formula	space group	system	theory	remark	result
tetragonal Au8Al	I4/mmm	-	DFT (LDA)	-	density of states within about 0.2 eV of the Fermi level 0.301 states/eV per atom
TaFeGe	P-62m	(10-10) surface, 5.4 Å film	DFT-r2SCAN	-	density of states within about 0.2 eV of the Fermi level 0.602 states/eV per atom; spin polarisation near the Fermi level -27.25 %; largest spin moment on one atom 2.882 μB
Y3Co2	-	thin (0001)-oriented layer, ~12 Å thick	vdW-DF-cx+U+SOC	-	density of states within about 0.2 eV of the Fermi level 0.731 states/eV per atom
orthorhombic MgHf2In3 (1 0 0)	Cmmm	8.3 Å thick layer	DFT-PBEsol	-	density of states within about 0.2 eV of the Fermi level 0.661 states/eV per atom
hexagonal BaAuGe	P-6m2	-	DFT-r2SCAN	-	density of states within about 0.2 eV of the Fermi level 0.785 states/eV per atom; mean Fermi velocity 3.837 10⁵ m/s
tetragonal ordered Hf0.5Zr0.5NbSn	I4mm	-	DFT-r2SCAN	-	density of states within about 0.2 eV of the Fermi level 0.491 states/eV per atom
tetragonal MgLaCu2Al (1 0 0)	I-4m2	6.2 Å thick layer	TM	doubtful	density of states within about 0.2 eV of the Fermi level 0.920 states/eV per atom
orthorhombic LaZr2Sn (0 0 1)	Cmcm	6.6 Å thick layer	DFT-r2SCAN	-	density of states within about 0.2 eV of the Fermi level 1.274 states/eV per atom
tetragonal LiPdH (1 1 0)	P4/mmm	15.6 Å thick layer	DFT-HSE06	-	density of states within about 0.2 eV of the Fermi level 0.113 states/eV per atom
cubic IrGe2 (1 1 0)	Fm-3m	16.7 Å thick layer	DFT-PBEsol	-	density of states within about 0.2 eV of the Fermi level 0.439 states/eV per atom
orthorhombic TiW2NbO8 (1 0 0)	Cmmm	10.1 Å thick layer	HISS+SOC	-	density of states within about 0.2 eV of the Fermi level 0.125 states/eV per atom
tetragonal LaPtAs	I4_1md	-	WC	-	density of states within about 0.2 eV of the Fermi level 0.482 states/eV per atom
CrPt5	-	(010) film, about 12 Å thick	DFT-HSE06	-	density of states within about 0.2 eV of the Fermi level 0.661 states/eV per atom; spin polarisation near the Fermi level 27.36 %; largest spin moment on one atom 3.154 μB
Co8In	I4/mmm	(001) surface, 7.1 Å film	DFT-r2SCAN	-	density of states within about 0.2 eV of the Fermi level 0.736 states/eV per atom; spin polarisation near the Fermi level -49.88 %; largest spin moment on one atom 1.998 μB
cubic TiVMoCo (1 1 0)	F-43m	4.2 Å thick layer	HISS	-	density of states within about 0.2 eV of the Fermi level 0.632 states/eV per atom
tetragonal MgY2 (1 1 0)	P4/mmm	7.8 Å thick layer	DFT-r2SCAN	-	density of states within about 0.2 eV of the Fermi level 1.553 states/eV per atom